PET-OMAD-S (machine-learned potential) predicts that Mo substituting for Cu in LaCuO3 [R-3c] (1 in 8) has a substitutional energy of -7.2 eV.